Relaxed structures from a DFT study of one Sc atom on free-standing pristine monolayer 1T-HfS2

They can include metastable forms and reference structures, such as a clean host or a free molecule. Learned potentials proposed many of the starting structures, and made any amorphous part.

A slab (Hf16S32Sc, net moment 1 μB), relaxed in r2SCAN+rVV10:
49
Lattice="14.5334 0 0 -7.2667 12.5863 0 0 0 17" pbc="T T F"
S 0.921 2.636 6.506
S 4.557 2.633 6.532
S 8.156 2.633 6.532
S 11.791 2.636 6.506
S 6.356 5.75 6.532
S -0.91 5.763 6.542
S 2.732 5.764 6.544
S 9.98 5.764 6.544
S -2.733 8.92 6.543
S 0.912 8.92 6.543
S 4.536 8.897 6.506
S 8.176 8.897 6.506
S -4.525 12.07 6.506
S -0.91 12.074 6.545
S 2.705 12.07 6.506
S 6.356 12.063 6.507
Hf -0.911 1.612 7.875
Hf 2.765 1.599 7.937
Hf 9.947 1.599 7.938
Hf 6.357 7.818 7.938
Hf -6.328 10.995 7.875
Hf 4.507 10.995 7.875
Hf 6.356 1.574 8.003
Hf 0.915 4.722 7.976
Hf 4.539 4.721 8.003
Hf 8.174 4.721 8.003
Hf 11.798 4.722 7.976
Hf -0.91 7.867 7.962
Hf 2.726 7.859 7.976
Hf 9.986 7.859 7.977
Hf -2.722 11.021 7.977
Hf 0.901 11.021 7.977
S 0.948 0.55 9.441
S 4.528 0.523 9.425
S 8.184 0.523 9.425
S 11.765 0.55 9.441
S -0.91 3.636 9.407
S 2.715 3.664 9.425
S 6.356 3.672 9.442
S 9.998 3.664 9.425
S -2.726 6.819 9.414
S 0.905 6.819 9.413
S 4.543 6.83 9.425
S 8.17 6.83 9.425
S 6.357 9.918 9.441
S -4.575 9.983 9.407
S -0.91 9.964 9.414
S 2.754 9.983 9.407
Sc 6.356 12.064 10.494

A slab (Hf16S32Sc, net moment 1 μB), relaxed in r2SCAN+rVV10:
49
Lattice="14.5334 0 0 -7.2667 12.5863 0 0 0 17" pbc="T T F"
S 0.906 2.58 6.505
S 4.557 2.587 6.505
S 8.173 2.591 6.543
S 11.789 2.587 6.505
S -0.925 5.739 6.505
S 2.737 5.739 6.505
S 6.373 5.736 6.53
S 9.973 5.737 6.531
S -2.736 8.868 6.543
S 0.906 8.868 6.541
S 4.549 8.868 6.543
S 8.173 8.854 6.531
S -4.54 12.001 6.505
S -0.915 12.023 6.541
S 2.728 12.023 6.541
S 6.353 12.001 6.505
Hf 2.754 1.513 7.876
Hf 13.592 1.513 7.875
Hf 0.906 4.714 7.875
Hf 4.581 4.702 7.935
Hf 11.765 4.702 7.935
Hf 8.173 10.923 7.935
Hf 6.361 1.539 7.974
Hf 9.985 1.539 7.974
Hf 8.173 4.678 8.001
Hf -0.918 7.826 7.974
Hf 2.731 7.825 7.974
Hf 6.355 7.825 8.001
Hf 9.991 7.826 8
Hf -2.73 10.964 7.974
Hf 0.906 10.972 7.963
Hf 4.543 10.964 7.974
S 0.906 0.434 9.441
S 4.509 0.5 9.405
S 8.173 0.482 9.412
S 11.837 0.5 9.405
S 6.345 3.627 9.422
S 10.001 3.627 9.422
S -0.952 3.654 9.44
S 2.765 3.654 9.44
S 0.906 6.74 9.405
S -2.719 6.767 9.423
S 4.532 6.767 9.422
S 8.173 6.776 9.439
S -4.547 9.933 9.423
S -0.909 9.923 9.412
S 2.722 9.923 9.412
S 6.36 9.933 9.422
Sc 0.906 2.58 10.495

A slab (Hf16S32Sc, net moment 1 μB), relaxed in r2SCAN+rVV10:
49
Lattice="14.5334 0 0 -7.2667 12.5863 0 0 0 17" pbc="T T F"
S 0.892 2.636 6.505
S 4.554 2.636 6.505
S 8.19 2.633 6.532
S 11.789 2.633 6.532
S 9.99 5.75 6.532
S -0.92 5.764 6.544
S 2.723 5.763 6.541
S 6.366 5.764 6.544
S -2.724 8.897 6.506
S 0.9 8.919 6.541
S 4.545 8.919 6.541
S 8.17 8.897 6.506
S -4.544 12.063 6.507
S -0.892 12.069 6.505
S 2.723 12.074 6.544
S 6.338 12.069 6.505
Hf 2.723 1.612 7.874
Hf 6.398 1.599 7.935
Hf 13.581 1.599 7.935
Hf 9.99 7.819 7.936
Hf -2.695 10.995 7.876
Hf 8.14 10.995 7.875
Hf 9.99 1.573 8.004
Hf -2.726 4.721 8.003
Hf 0.898 4.722 7.975
Hf 4.548 4.722 7.975
Hf 8.172 4.721 8.002
Hf -0.914 7.86 7.976
Hf 2.723 7.868 7.96
Hf 6.36 7.86 7.976
Hf 0.911 11.02 7.975
Hf 4.534 11.02 7.975
S 0.865 0.55 9.44
S 4.581 0.55 9.44
S 8.161 0.522 9.424
S 11.818 0.522 9.424
S 2.723 3.636 9.405
S -0.902 3.663 9.424
S 6.348 3.663 9.424
S 9.989 3.672 9.441
S -2.73 6.83 9.424
S 0.908 6.819 9.412
S 4.538 6.819 9.412
S 8.176 6.83 9.424
S -4.544 9.918 9.441
S -0.941 9.983 9.406
S 2.723 9.963 9.412
S 6.387 9.983 9.406
Sc -4.544 12.063 10.495

A slab (Hf16S32Sc, net moment 1 μB), relaxed in r2SCAN+rVV10:
49
Lattice="14.5334 0 0 -7.2667 12.5863 0 0 0 17" pbc="T T F"
S 8.15 8.893 6.418
S -4.521 12.119 6.418
S 6.288 12.119 6.418
S 0.883 2.642 6.507
S 4.56 2.663 6.49
S 8.15 2.653 6.55
S 11.739 2.663 6.49
S -0.944 5.793 6.498
S 2.711 5.793 6.498
S 6.346 5.756 6.489
S 9.954 5.756 6.49
S -2.759 8.951 6.507
S 0.883 8.958 6.498
S 4.526 8.951 6.507
S -0.902 12.125 6.49
S 2.668 12.125 6.49
Hf 8.15 11.044 7.659
Hf 2.769 1.648 7.87
Hf 13.531 1.648 7.87
Hf 0.883 4.757 7.93
Hf 6.329 7.815 7.868
Hf 9.971 7.815 7.869
Hf -0.927 7.894 7.93
Hf 2.694 7.894 7.93
Hf -2.677 11.081 7.87
Hf 4.444 11.081 7.869
Hf 6.355 1.617 8.001
Hf 9.945 1.617 8.001
Hf 8.15 4.725 8.001
Hf -2.742 4.755 7.97
Hf 4.508 4.755 7.969
Hf 0.883 11.035 7.97
S 4.488 0.538 9.369
S 8.15 0.546 9.438
S 11.812 0.538 9.369
S 0.883 0.553 9.369
S -0.925 3.679 9.381
S 2.692 3.679 9.381
S 6.325 3.706 9.438
S 9.974 3.706 9.438
S 0.883 6.848 9.372
S -2.766 6.866 9.381
S 4.532 6.866 9.381
S 8.15 6.882 9.369
S -4.568 9.995 9.369
S -0.957 9.999 9.381
S 2.723 9.999 9.381
S 6.334 9.995 9.368
Sc 8.149 11.043 10.582
